DFT (r2SCAN) run on polar orthorhombic HfO₂ in Pca2₁, No. 29, Zr-N pair (Zr(Hf)–N(O)), charge +3, at a 3-fold site of O, C1 symmetry, local vibrational mode: the highest of 2, mainly a stretch of O-N (remark: its lab check passed, but had no case like this) finished: ν_harm = 936 cm-1, harmonic wavenumber after ¹⁴N → ¹⁵N isotopic substitution at the defect N atom = 916 cm-1, harmonic wavenumber after ¹⁶O → ¹⁸O isotopic substitution of one oxygen atom 1.45 Å from the defect's nitrogen = 922 cm-1